Computed values

We ran AM05 on Pb3CdTe2S2 in Pmmm (remark: doubtful: the cell and its end members may not have kept one structure) and found that its mixing energy relative to Pb3CdS4 and Pb3CdTe4 in the Pmmm structure is 114.2 meV atom⁻¹. When Pb3CdTe3S in Pmmm is calculated with r²SCAN+rVV10+SOC (remark: doubtful: the cell and its end members may not have kept one structure), the mixing energy relative to Pb3CdS4 and Pb3CdTe4 in the Pmmm structure is 22.65 meV atom⁻¹.